Calculated properties

HSE06 on r²SCAN geometries predicts that Sc_Si at the Si core of the Lomer edge dislocation in SiC (silicon carbide) (F-43m, #216) (Burgers vector 1/2⟨110⟩, line along ⟨110⟩, glide plane (001), core structure: 5/7 ring, one defect per 12.3 Å of line) (remark: the same calculation in r2SCAN missed its lab check in Si; the crystal between the cell's cores is strongly sheared) has a binding energy to the dislocation (positive = attractive) at a Fermi level 0.34 eV above the VBM of 2.08 eV and a binding energy to the dislocation (positive = attractive) at a Fermi level 2.18 eV above the VBM of 2.22 eV.